Computed values

Formula, Symmetry, Case, Theory, Electronic DOS in a window of about ±0.2 eV centered on the Fermi energy [states/eV per atom], Spin polarisation near the Fermi level [%], Largest single-site spin moment (m_max) [Bohr magnetons]
Y2Ni2Se (11-20) surface, R-3m, film thickness 7.8 Å, HISS, 0.356, 19.99, 0.837